ordered Cr₃Ga₀.₅Al₀.₅ in Pm3̄; MACE-MPA-0 (machine-learned potential); G_Hill 113.6 GPa; polycrystalline Young's modulus (Hill) 282.0 GPa; C11 370.8 GPa; C12 87.36 GPa; C44 97.88 GPa; Voigt-Reuss-Hill Poisson ratio ν_VRH 0.242
CuPt₂Co in I4̄m2; WC; density of electronic states g(E) within roughly 0.2 eV on either side of the Fermi level 1.024 states/eV per atom; average v_F 2.671 10⁵ m/s; spin polarization near E_F -51.79 %; largest local magnetic moment (spin contribution) 1.819 μB
ordered La₄N₂S₁.₅Se₁.₅ in Pm, -1.5% isotropic strain within the (001) plane; CHGNet 0.3.0 (machine-learned potential); mean atomic volume 26 Å^3/atom
T-YTaO4 in I41/a; PBEsol (remark: without LO-TO splitting); highest-frequency Γ mode without LO–TO splitting 800 cm-1; vs measured: YTaO4 (M fergusonite (monoclinic)): highest zone-centre phonon = 825 cm⁻¹ (Raman-active modes only, Raman spectroscopy)
Zr2N2ClBr in Pmm2; PET-OMat-S+D3(BJ) (machine-learned potential); mean atomic volume 20 Å^3/atom
NbTa₅ in Pmm2; r2SCAN; theoretical band-gap energy 0.0 eV
ordered Ga₀.₅Al₀.₅Sb in R3m; HSE06@PBE; theoretical direct band gap 0.887 eV
ordered ZnSe₀.₅Te₀.₅ in P4̄m2; PW91; mean atomic volume 26 Å^3/atom
ordered WS₀.₇₅Se₁.₂₅ in Cm, ordered Cm structure with 40% unlike-atom pairs; PBE+D3(BJ); mean atomic volume 19 Å^3/atom
NaTl-type CdLi; LDA; lowest optical phonon frequency at Γ (imaginary shown as negative) 132.0 cm-1
ordered Ge₀.₇₅Si₀.₂₅ in P4̄m2; PBEsol; theoretical direct band gap 0.599 eV
MnPtNi2 in Pmm2; PBE; mean atomic volume 13 Å^3/atom